First-principles data

formula, case, functional, remark, result
AbA BcB-stacked MoS2 bilayer at 0° twist, "P = 8 GPa along the layer normal, ABC notation starting at the bottom, uppercase for anion sites", LDA, not checked against measurements, calculated band-gap energy 0.60 eV
(21-30)-plane 180° domain wall of wz-ZnO, "kinked IDB*, kink spacing 2½ cells, migrating by kink motion, -4% biaxial strain perpendicular to the polar axis", HSE06 on r2SCAN+rVV10 geometries, not checked against measurements; small changes of the gap are unreliable, "calculated band-gap energy (of a single domain, on the supercell's k-mesh) 2.48 eV; calculated band-gap energy (with the walls, on the supercell's k-mesh) 2.49 eV; valence band edge relative to the single-domain value 0.04 eV; conduction band offset relative to a single domain 0.05 eV"
polar orthorhombic (Pca21) Hf0.5Zr0.5O2 with La on 6.25% of the cation sites and compensating vacancies on 1.56% of the O sites, "(001) film at -3% biaxial strain, one quasi-random Hf15Zr15La2O63 cell, uniform polarization reversal with the polar and spacer layers swapping roles", HSE06 on r2SCAN+rVV10 geometries, -, calculated band-gap energy (at the transition state) 5.12 eV
sphalerite-type Al0.67Sc0.33N with Si occupying 18.8% of the cation sublattice and compensating vacancies occupying 6.25% of it, "unstressed, disorder represented by a single Al20Sc16Si9N48 quasirandom cell", HSE06 on r2SCAN+rVV10 geometries, this method missed its lab check, calculated band-gap energy (counting any defect levels) 2.80 eV